Calculated properties

When the RbAuSeS2 (100) surface (C2/c) (12.1 Å film) is calculated with sX-LDA, the calculated min. direct gap is 2.018 eV.
When the Cd4HgS3Se2 (010) surface (R3m) (8.4 Å film) is calculated with vdW-DF2, the E_vac − E_VBM is 5.88 eV.
We ran r²SCAN on the Au2CuIn (100) surface (I4/mmm) (8.3 Å film) and found that its mean distance to the closest neighbouring atom is 2.735 Å, its geometric slab thickness excluding atomic radii is 7.289 Å and its min. internuclear distance is 2.672 Å.
We ran SevenNet-0 (machine-learned potential) on RbAgGaF6 (C2) (remark: doubtful) and found that its compression modulus is 26 GPa.
We ran HSE06 on the (11-20) surface of Hf2PdNi3Al2 (P3m1) (6.1 Å film) (remark: doubtful: it includes the strain energy of another functional's geometry) and found that its surface energy per unit area is 2.15 J m⁻².
We ran r²SCAN on TiCoNi2Al2 (Cmmm) and found that its formation energy per atom is -0.56 eV atom⁻¹.
We ran HSE06 on the FeCo5Ni2 (100) surface (I4/mmm) (5.2 Å film) and found that its net magnetization is 1.86 μB per atom.
When the TiRhZn (11-20) surface (P-3m1) (4.3 Å film) is calculated with r²SCAN, the calculated band gap E_g is 0.00 eV.
When the (001) surface of SrMgZn (P4/nmm) (8.0 Å film) is calculated with N12 (remark: doubtful), the density of states within about 0.2 eV of the Fermi energy is 0.784 states/eV per atom.
We ran HSE06 on the HfTiNbPd (110) surface (P4mm) (11.5 Å film) and found that its density of states within about 0.2 eV of the Fermi energy is 0.811 states/eV per atom.
When the La2RhPdGe4 (110) surface (Amm2) (4.6 Å film) is calculated with PBEsol, the surface energy per unit area is 1.29 J m⁻².
When a neutral Sb vacancy in Ti6CoSb2 (P-62m) (27-atom cell) is calculated with MS1, the density of states within about 0.4 eV of the Fermi energy is 1.116 states/eV per atom.